the study of adsorption in HSE06 (starting from r2SCAN's structures) run on ZnBeTe2(102) surface [I-42d], slab: large finished: H adsorption energy (HSE06) = 1.69 eV
the study of adsorption in HSE06 (starting from r2SCAN+rVV10's structures) run on KCuZrS3 [Cmcm], (130) surface finished: H adsorption energy (HSE06) = 0.71 eV
the study of adsorption in HSE06 (starting from r2SCAN's structures) run on Hf4NiN2(130) surface [Cmcm] finished: H adsorption energy (HSE06) = -1.255 eV
the study of adsorption in HSE06 (starting from r2SCAN's structures) run on Lu2Cu2Sn(201) surface [P4/mbm] finished: H adsorption energy (HSE06) = -0.83 eV, N adsorption energy (HSE06) = -1.34 eV, E_ads(H) − E_ads(N) (HSE06) = 0.506 eV
the study of adsorption in HSE06 (starting from r2SCAN's structures) run on Sc3SiTe2 [C2/m], (131) surface finished: H adsorption energy (HSE06) = 0.05 eV
the study of adsorption in HSE06 (starting from r2SCAN's structures) run on Mo2C [Pbcn], (111) surface finished: H adsorption energy (HSE06) = -1.05 eV, Cl adsorption energy (HSE06) = -2.41 eV, E_ads(H) − E_ads(Cl) (HSE06) = 1.36 eV
the study of adsorption in HSE06 (starting from r2SCAN's structures) run on Ti3VGa2N2(10-10) surface [P3m1] (remark: on one of two sides that nearly tie) finished: H adsorption energy (HSE06) = -0.55 eV
the study of adsorption in HSE06 (starting from r2SCAN's structures) run on Hf2TcRu [Fm-3m], (110) surface finished: H adsorption energy (HSE06) = -1.329 eV
the study of adsorption in HSE06 (starting from r2SCAN's structures) run on Hf4BN2 [C2/m], (001) surface finished: H adsorption energy (HSE06) = -1.484 eV
the study of adsorption in HSE06 (starting from r2SCAN's structures) run on Pd8Ge [I4/mmm], (301) surface finished: H adsorption energy (HSE06) = -0.77 eV, S adsorption energy (HSE06) = -1.526 eV, E_ads(H) − E_ads(S) (HSE06) = 0.76 eV
the study of adsorption in HSE06 (starting from r2SCAN+rVV10's structures) run on Bi2GeTe4(0001) surface [R-3m], slab: large finished: H adsorption energy (HSE06) = 1.29 eV
the study of adsorption in HSE06 (starting from r2SCAN+rVV10's structures) run on Cd4BeTe5(210) surface [I-4] finished: H adsorption energy (HSE06) = 1.48 eV